- PtAuAg2 (Pmm2), (110)-oriented surface, 4.6 Å film: r²SCAN workfunction 5.15 eV
- YZr3C2S2 (P3m1), (11-20) surface, 5.2 Å film: r²SCAN workfunction 3.07 eV
- Ta4GaB (P4/mcc), (101)-oriented surface, 9.6 Å film: LDA workfunction 4.13 eV
- Ti2IrGe2 (C2/m), (100)-oriented surface, 8.7 Å film: PBEsol workfunction 4.43 eV
- NiAuAgIn2 (P3m1), (11-20) surface, 8.8 Å film: r²SCAN workfunction 4.42 eV
- YPd2Si2 (I4/mmm), (100)-oriented surface, 10.2 Å film: r2SCAN+SOC workfunction 4.34 eV
- Nb3Ni5Sb5 (C2), (100)-oriented surface, 13.8 Å film: PBEsol (remark: doubtful: the k-mesh, or the interpolation on it, may be too coarse) workfunction 4.47 eV
- Pd3Ni7 (C2/m), (100)-oriented surface, 12.7 Å film: HSE06 workfunction 4.17 eV
- VGa2Al8 (P-1), (001)-oriented surface, 6.9 Å film: PBEsol workfunction 4.48 eV
- Ta4PtNi, slab model of the (101) surface, about 8 Å thick, with Pd for the outermost Ni: r²SCAN workfunction 4.55 eV
- Rh2Cu5 (C2/c), (001)-oriented surface, 10.0 Å film: HSE06 workfunction 4.31 eV
- Fe7Co (I4/mmm), (100)-oriented surface, 4.0 Å film: PBEsol workfunction 4.92 eV